At the WC level, AgCNSe (space group Pnnm) shows a harmonic average of the effective mass of holes over crystal directions of 0.650 m₀.

At the DFT (PBEsol) level, AlPSe4 (space group I-4) (remark: doubtful) shows a harmonic average of the effective mass of holes over crystal directions of 0.693 m₀.

At the r2SCAN meta-GGA level, MgTiN2 (space group Pmmn) shows a harmonic average of the effective mass of holes over crystal directions of 0.562 m₀.

At the TASK level, LiMgN3O6 (space group R3m) (remark: doubtful) shows a harmonic average of the effective mass of holes over crystal directions of 2.765 m₀.